We ran PET-MAD-S 1.6+D3(BJ) (machine-learned potential) on Hf2SnS4Se2 in Cm and found that its minimum optical phonon frequency ω_min at the Γ point (imaginary modes negative) is 45.85 1/cm. When monoclinic Mn4FeNi5 in C2/m is calculated with DFT-PBEsol, the minimum optical phonon frequency ω_min at the Γ point (imaginary modes negative) is 89.23 1/cm. We ran SevenNet-0 (machine-learned potential) on monoclinic Au5In in P2/m and found that its minimum optical phonon frequency ω_min at the Γ point (imaginary modes negative) is 32.65 1/cm. When hexagonal NaBeP in P-6m2 is calculated with DFT-PBEsol, the minimum optical phonon frequency ω_min at the Γ point (imaginary modes negative) is 148.3 1/cm, the ⟨ε∞⟩ is 7.126 and the direction-averaged n(0) is 2.670. When cubic Ba2AuP in Fm-3m is calculated with PET-MAD-S 1.6+D3(BJ) (machine-learned potential), the minimum optical phonon frequency ω_min at the Γ point (imaginary modes negative) is 69.44 1/cm. We ran MACE-MPA-0 (machine-learned potential) on orthorhombic TaNb5Ru6 in Immm and found that its minimum optical phonon frequency ω_min at the Γ point (imaginary modes negative) is 80.24 1/cm. We ran PET-MAD-S 1.6 (machine-learned potential) on orthorhombic BaZn2Al5 in Immm and found that its minimum optical phonon frequency ω_min at the Γ point (imaginary modes negative) is 79.74 1/cm. When orthorhombic Y4CN in Imma is calculated with MACE-MPA-0 (machine-learned potential), the minimum optical phonon frequency ω_min at the Γ point (imaginary modes negative) is 109.0 1/cm. We ran DFT-PBEsol on TaTi2SiC4 in P3m1 and found that its minimum optical phonon frequency ω_min at the Γ point (imaginary modes negative) is 74.86 1/cm. When tetragonal CaIr2SiGe in P4/nmm is calculated with MACE-MPA-0 (machine-learned potential), the minimum optical phonon frequency ω_min at the Γ point (imaginary modes negative) is 49.80 1/cm. When Sc4HfNi5 in P4/mmm is calculated with DFT-PBEsol, the minimum optical phonon frequency ω_min at the Γ point (imaginary modes negative) is 50.41 1/cm. When tetragonal VCr4Al in P4/mmm is calculated with SevenNet-l3i5 (machine-learned potential), the minimum optical phonon frequency ω_min at the Γ point (imaginary modes negative) is 103.9 1/cm. When orthorhombic NbNi2 in Cmcm is calculated with DFT-PBEsol, the minimum optical phonon frequency ω_min at the Γ point (imaginary modes negative) is 64.28 1/cm. When orthorhombic HRhS2 in Pmn21 is calculated with MACE-MPA-0+D3(BJ) (machine-learned potential), the minimum optical phonon frequency ω_min at the Γ point (imaginary modes negative) is 80.82 1/cm. When Sc6Se2S3 in C2/m is calculated with PET-MAD-S 1.6 (machine-learned potential), the minimum optical phonon frequency ω_min at the Γ point (imaginary modes negative) is 109.0 1/cm. When NiCu5Al4 in Cm is calculated with PET-OMat-S (machine-learned potential), the minimum optical phonon frequency ω_min at the Γ point (imaginary modes negative) is 95.86 1/cm. We ran PET-OMAD-S (machine-learned potential) on tetragonal SrRuSi3 in I4mm and found that its minimum optical phonon frequency ω_min at the Γ point (imaginary modes negative) is 136.2 1/cm. When HgZn2SSe2 in Imm2 is calculated with PET-OMat-S (machine-learned potential), the minimum optical phonon frequency ω_min at the Γ point (imaginary modes negative) is 33.29 1/cm. When monoclinic HfZr4Se10 in C2/m is calculated with PET-OMat-S+D3(BJ) (machine-learned potential), the minimum optical phonon frequency ω_min at the Γ point (imaginary modes negative) is 40.08 1/cm. When trigonal YCu3P2 in P-3m1 is calculated with DFT-PBEsol, the minimum optical phonon frequency ω_min at the Γ point (imaginary modes negative) is 110.4 1/cm. We ran DFT-PBEsol on tetragonal Rh4CoGa5 in P4/mmm and found that its minimum optical phonon frequency ω_min at the Γ point (imaginary modes negative) is 54.10 1/cm. We ran PET-OMAD-S (machine-learned potential) on rhombohedral Pt3B2 in R-3c and found that its minimum optical phonon frequency ω_min at the Γ point (imaginary modes negative) is 82.43 1/cm. When tetragonal Mn2Fe2Co3 in I4/mmm is calculated with DFT-PBEsol, the minimum optical phonon frequency ω_min at the Γ point (imaginary modes negative) is 134.9 1/cm. We ran DFT-PBEsol on cubic TaPtAl in F-43m and found that its minimum optical phonon frequency ω_min at the Γ point (imaginary modes negative) is 182.6 1/cm. We ran MACE-MPA-0 (machine-learned potential) on monoclinic CoPdAu2Sn4 in C2/m and found that its minimum optical phonon frequency ω_min at the Γ point (imaginary modes negative) is 49.42 1/cm. We ran PET-OMat-S (machine-learned potential) on tetragonal MnCo4Ge6 in I-42m and found that its minimum optical phonon frequency ω_min at the Γ point (imaginary modes negative) is 75.23 1/cm. We ran MACE-MPA-0 (machine-learned potential) on tetragonal Ni2AuIn2 in P4/mbm and found that its minimum optical phonon frequency ω_min at the Γ point (imaginary modes negative) is 29.85 1/cm. We ran rVV10 on monoclinic CaSb2F12 in C2 and found that its minimum optical phonon frequency ω_min at the Γ point (imaginary modes negative) is 52.06 1/cm. We ran DFT-PBEsol on cubic Ba2ZnSn in Fm-3m and found that its minimum optical phonon frequency ω_min at the Γ point (imaginary modes negative) is 59.01 1/cm. We ran PET-OMAD-S (machine-learned potential) on tetragonal Al3AsSb2 in I-4m2 and found that its minimum optical phonon frequency ω_min at the Γ point (imaginary modes negative) is 60.91 1/cm. When trigonal Fe7Co2 in P-3m1 is calculated with DFT (r2SCAN), the minimum optical phonon frequency ω_min at the Γ point (imaginary modes negative) is 152.7 1/cm. When KCrOsO6 in P312 is calculated with MACE-MPA-0 (machine-learned potential) (remark: not the ground state), the minimum optical phonon frequency ω_min at the Γ point (imaginary modes negative) is 87.25 1/cm.